Calculated properties

harmonic transition-state theory on optB88-vdW//rev-vdW-DF2 run on Rh–acac bond cleavage on Rh(211) (Rh(acac)(CO)* → Rh(CO)* + acac*), acac: acetylacetonate (remark: the same calculation in rev-vdW-DF2 missed its lab check on barriers) finished: log10 of the forward rate constant in s⁻¹ (200 °C) = 7.9, log10 of the forward rate constant in s⁻¹ (300 °C) = 8.6, log10 of the forward rate constant in s⁻¹ (400 °C) = 9.1, log10 of the backward rate constant in s⁻¹ (300 °C, per site at unit coverages) = 8.4
rev-vdW-DF2 with HSE06 band edges run on rock-salt MgO, F replacing O (FO), chemical potentials referenced to the elemental phases (remark: not checked against measurements) finished: formation energy with Fermi level in mid gap = -0.09 eV, most stable charge with Fermi level in mid gap = 1 e
r2SCAN run on melt-quenched amorphous InGaZnO4 (quench rate 270 K/ps), O atom (bonded to 1 In, 1 Ga and 2 Zn; 3.55 Å from the defect) at an O vacancy holding one H (charge +1; as H on metal; the missing O was bonded to 1 In, 1 Ga and 2 Zn; nearest metals Ga at 1.9 Å, Zn at 2.4 Å, Zn at 2.5 Å, In at 2.8 Å and Ga at 3.3 Å) (remark: not checked against measurements; a learned potential made the glass; without the cell's charged background, about 0.2 eV higher per unit of positive charge; with the core hole its sign may differ) finished: initial-state O 1s binding-energy shift (relative to its element's mean in the defect-free film) = 0.37 eV, initial-state O 1s binding-energy shift (relative to the same atom without the defect) = 0.10 eV
ωB97M-V//r2SCAN+rVV10 run on NH3 adsorbed on low-cristobalite SiO2(101) with a surface NH2 density of 4.9 nm⁻², associative (non-dissociative) adsorption at 0.61 nm⁻² (remark: not checked against measurements; the surface is metastable, as it has a lower form) finished: adsorption energy (negative if bound) = -0.41 eV
HISS run on monoclinic HfO2 (P21/c), P on Hf's site, net spin 1 μB at charge 0 and 0 μB at charge -1 (remark: one charge is never the lowest (negative U); such values missed their lab check) finished: emission width at 0 K (electron capture at charge 0) = 0.67 eV
r2SCAN+rVV10 run on pristine Ru(0001), inhibitor layer of methanesulfonic acid (bound by MeSO3H → CH3SO3* + ½ H2), lateral cell area 1.57 nm², 0.6 molecules per square nanometre finished: work function = 4.35 eV
one-shot HSE06 on r2SCAN+rVV10 orbitals and geometries run on a free-standing (010) film of 6 cation layers cut from monoclinic (P21/c) Hf0.5Zr0.5O2, Hf and Zr in alternate planes, with 3 H2O taken up on each face per 27 Å² cell (remark: this method missed its lab check; some molecules are loosely bound and turn easily; sensitive to the arrangement of H; the k-mesh can miss a band edge) finished: ionisation energy (from the bulk band edge, face with the higher vacuum level) = 6.52 eV, ionisation energy (from the bulk band edge, face with the lower vacuum level) = 6.45 eV
LDA + Kubo-Greenwood on PBEsol geometries run on TiSi2 (#70), random distribution of C on the Si sublattice, concentration 4% on the silicon sublattice, 2.9 per 100 sites overall, frozen ions, orientationally averaged (remark: not checked against measurements) finished: residual resistivity = 29.5 μΩ cm, residual resistivity per defect concentration = 10 μΩ cm per % of sites
optB88-vdW//rev-vdW-DF2 run on PH2 on the Al/Co-terminated (110) surface of CoAl (remark: the same calculation in rev-vdW-DF2 missed its lab check) finished: formation energy (against PH3(g) and H2(g)) = -1.93 eV
r2SCAN run on MoSi2 (I4/mmm), C11b structure, in compression along [110], other stresses relaxed finished: strain energy (at 12% compressive strain) = 342.9 meV/atom, strain energy (at 14% compressive strain) = 479.2 meV/atom
PBEsol + defect scattering theory run on NbSi2 (#180), off-center Cl on the Nb site (remark: not checked against measurements) finished: residual resistivity in the dilute limit (averaged over directions) = 69.0 μΩ cm per at.%
CCSD(T)//ωB97X-D3(BJ) run on Si(OH)⁺ + F + 2e⁻ channel in electron ionization of gaseous SiF(OH) (remark: not checked against measurements) finished: thermochemical threshold energy at 0 K = 13.16 eV
r2SCAN-D4//ωB97X-D3(BJ) run on F⁺ fragment ion production via e⁻ + SrF2 → SrF + F⁺ + 2e⁻ in the gas phase (remark: not checked against measurements) finished: thermochemical threshold energy at 0 K = 23.42 eV
ωB97M-V//PBE0-D3(BJ) run on the gas-phase reaction Nb(CH3)3Cl2 → Nb(CH2)(CH3)Cl2 + CH4 (remark: this method missed its lab check on main-group barriers) finished: activation enthalpy at 298 K (one step) = 151.3 kJ/mol
HSE06 on r2SCAN+rVV10 geometries run on polar orthorhombic (space group No. 29) Hf0.5Zr0.5O2 co-substituted with Al (6.25% of cation sites) and Ga (6.25% of cation sites) plus compensating O-site vacancies (3.12% of O sites), zero stress, single Hf14Zr14Al2Ga2O62 SQS, lowest-energy unconstrained switching path found, 32 f.u. reversed (remark: the polar phase is strongly distorted) finished: computed band gap (at the transition state) = 5.16 eV
r2SCAN ΔSCF on r2SCAN+rVV10 geometries run on bare Cu(111) surface, B atom (bonded to 2 Cl, and to 2 Cu of the surface) of intact adsorbed BCl2, adsorbed at a surface density of 1.14 × 10¹⁴ per cm² (remark: its lab check passed, but had no case like this) finished: core-level B 1s binding energy (from the Fermi level, calibrated to one measured line) = 190.17 eV